Crystal & Symmetry & System & Theory & Remark & Relative energy vs. the P-6m2 ordering with 0% heteroatomic pairs [meV/atom] \\
\hline
MoSeTe & P-6m2, hexagonal & P-6m2 ordering, 7% unlike pairs & LDA & doubtful: it includes the strain energy of another functional's geometry & 0.384 \\
GeSiC$_{2}$ & Pmm2, orthorhombic & - & LDA & doubtful: it includes the strain energy of another functional's geometry & -31.97 \\